[r2SCAN meta-GGA] Zr5CuBi3 (space group #193): E_form = -0.5 eV atom⁻¹
[r2SCAN meta-GGA] NiAs-type titanium arsenide (space group #194): r2SCAN electron-phonon resistivity at 300 K in the lowest-resistivity direction = 20.61 μΩ-cm, resistivity anisotropy ρ_max/ρ_min (r2SCAN) = 2.32, Ziman resistivity ρ_e-ph at T = 77 K (r²SCAN) = 4.01 μΩ-cm, temperature coefficient of resistivity (TCR) due to electron-phonon scattering at 300 K, calculated with r2SCAN = 0.38 % per K, τ_Drude(300 K) = 12.2 fs, r2SCAN plasma frequency = 3.48 eV
[HSE06 hybrid DFT] Cs2NiSb2 (space group #63): calculated direct band gap = 1.43 eV
[r2SCAN meta-GGA] Li2MgSiPo4 (space group #82): E_form = -0.5 eV atom⁻¹
[HSE06 hybrid DFT] MgCrMoO4 (space group #44): calculated bandgap energy = 2.7 eV
[a calculation of effective masses (r2SCAN on HSE06's structure, without spin-orbit coupling)] Ba2BiTaO6 (space group #12): r²SCAN mean hole effective mass m_h* = 0.45 m_e, electron effective mass for density of states calculations = 0.59 m_e, electron effective mass in the lightest direction = 0.42 m_e, m*_e along the heaviest axis = 1.06 m_e, vertical energy gap from the conduction band edge to the next band up = 0.35 eV, density of states effective mass of holes m_dh = 0.83 m_e
[r2SCAN+rVV10] rock-salt SnAs (space group Fm-3m): calculated bandgap energy = 0.0 eV
[r2SCAN meta-GGA] TaBeAlSi (space group I-4m2): average volume per atom = 13 Å3/atom
[r2SCAN+rVV10] Hg3ZrTe2Br6 (space group #166): E_form = -0.9 eV atom⁻¹
[DFT (PBEsol)] NaSrAu4 (space group #191): calculated bandgap energy = 0.0 eV
[r2SCAN+rVV10] TlInSe2 (space group Fd-3m): lowest optical phonon frequency = 37 cm^-1, highest zone-centre phonon wavenumber with the longitudinal-optical (LO) correction = 179 cm^-1
[r2SCAN meta-GGA] KCO2(NO3) (space group #1): average volume per atom = 16 Å3/atom
[PBEsol, harmonic] Li4Ag2Te3 (space group P-3m1), element: Ag: lowest zone-centre optic phonon wavenumber calculated with PBEsol (negative when imaginary) = 5 cm^-1, highest Γ-point phonon frequency without LO-TO splitting (PBEsol) = 338 cm^-1, lowest phonon frequency at cell-doubling q-points (PBEsol, negative if imaginary) = -11 cm^-1, PBEsol minimum phonon frequency ω_min (negative if imaginary, otherwise set to 0) = -11 cm^-1, ω_max (PBEsol phonons) = 373 cm^-1
[r2SCAN meta-GGA] HfZnAl2 (space group #123): magnetic moment = 0.0 μB/atom
[r2SCAN+rVV10] Na3YBi2 (space group #31): E_form = -0.6 eV atom⁻¹
[r2SCAN+rVV10, averaged at 300 K] KCrSnSe4 (space group #6): ⟨m_h*⟩ = 0.96 m_e